Within HSE06, a neutral Li vacancy in K2Li2PbO4 in C2/m (27-atom cell, from the pure elements) (remark: doubtful: it includes the strain energy of another functional's geometry) is found to have a ΔEf of 4.32 eV. A neutral C-site vacancy (VC) (next to 1 Mo, 1 Nb and 4 Ti) in rhombohedral Ti₆NbMoC₄ in R3m (relative to the pure elements, supercell of 24 atoms) was studied in r2SCAN, where its ΔEf equals 2.69 eV.